formula & space group & system & theory & remark & transition level above valence band (+3/+2) [eV] \\
\hline
bixbyite In2O3 & Ia-3 & interstitial N & G₀W₀@r2SCAN + r2SCAN relaxation energies & a lower state may be missing; an unsure finite-size correction; the host's gap may be too narrow; not converged with the cell's size; not checked against measurements & 0.80 \\